With PBEsol on HSE06 geometries, we obtain for Y on Hf's site next to interstitial H in HfO2 (space group Pca21) (charge +1, spin 1/2, about C1 symmetry, nucleus: Hf with 7 O at 2.09 to 2.25 Å, 2.1 Å from the atom with the most spin) (remark: the electron may be partly the host's own; the isotropic part lacks core polarization) an isotropic hyperfine coupling constant of ¹⁷⁷Hf of -13.7 MHz and a ¹⁷⁷Hf anisotropic hyperfine parameter b (A∥ = a + 2b) of -0.38 MHz.